Compound; Method; Remark; Result
P213 CoSi(100) on P42/mnm MnO2(100); r2SCAN+rVV10 with HSE06 band edges; this method failed a lab check: a barrier's change between two metals on one substrate; "n-type barrier height 0.256 eV; p-type barrier height 1.52 eV"
PbS(100) on top of Ba₂SnO₄(001); r2SCAN+rVV10; -; "work per unit area to separate the interface into two free surfaces 0.871 J m⁻²; shortest film–substrate distance 2.72 Å; interface dipole (ID) 2.03 eV"
LaOS(110)/trigonal La₂O₃(011̄1) heterojunction; r2SCAN+rVV10 with HSE06 band edges; -; "valence band step from La₂O₃ to LaOS 2.03 eV; conduction band step from La₂O₃ to LaOS -0.727 eV"
Pm-3m Cu3Au(100) on Fm-3m LuN(100); r2SCAN+rVV10; this method failed a lab check: work of separation; work per unit area to separate the interface into two free surfaces 1.88 J m⁻²
Ru(0001)/CuAlO₂(011̄2); r2SCAN+rVV10; this method failed a lab check: a work of adhesion's change between two substrates; "reversible work per unit area to separate the interface into two free surfaces 1.61 J m⁻²; adhesion energy Wad (capped at twice the metal's surface energy) 1.61 J m⁻²; θc 120 °"
La₂Si₂O₇(011)/LaTaO₄(001) heterojunction, lattice match 2; r2SCAN+rVV10 with HSE06 band edges; -; "valence band step from LaTaO₄ to La₂Si₂O₇ 0.0448 eV; conduction band step from LaTaO₄ to La₂Si₂O₇ 1.99 eV"
MgB₉N(0001) on top of FeBO₃(0001); r2SCAN+rVV10; -; "work per unit area to separate the interface into two free surfaces 1.84 J m⁻²; shortest film–substrate distance 1.49 Å; interface dipole (ID) -1.93 eV"
A15 W(110) on a Mg₃Nb₆O₁₁(112̄0) substrate; r2SCAN+rVV10 with HSE06 band edges; this method failed a lab check: a barrier's change between two metals on one substrate; "n-type barrier height 0.462 eV; p-type barrier height 0.720 eV"